Computed values

Sc3ZrSn [P21/m] by r2SCAN → D(E_F) with spin-orbit interaction 0.68 per eV per atom